| Formula | Symmetry | Theory | Energy relative to zinc blende [meV per atom] |
|---|---|---|---|
| ZnSe | P63/mmc | rSCAN | 346.5 |